Simulation summary

Compound, Symmetry, Theory, Remark, Computed band gap [eV], measured
Si2(CN2)N2, #41, hybrid DFT (HSE06), -, 5.79, -
BiBeSiBO6, #29, hybrid DFT (HSE06), -, 4.55, -
Bi3Mg2Ta3O14, #1, hybrid DFT (HSE06), -, 4.15, -
Bi2Nb3O6, #189, DFT (r2SCAN), -, 0.00, -
Ge2Te3, #148, hybrid DFT (HSE06), -, 1.76, -
silicon diselenide, #122, hybrid DFT (HSE06), -, 3.28, SiSe2 (phase not stated): band gap 2.4 eV
Li3Nb3MoRu4Ge4, #8, hybrid DFT (HSE06), -, 0.71, -
Cs2PtC18H18Cl6, #164, hybrid DFT (HSE06), -, 1.43, -
SmPd5Au4, #65, DFT (r2SCAN), 4f levels left out, 0.00, -
RbScO2, #194, hybrid DFT (HSE06), -, 5.10, -
RbTe2O6, #12, DD-r2SCANH with spin-orbit coupling, -, 3.13, -
Li2InGaTe4, I-4, r2SCAN+rVV10, -, 2.08, -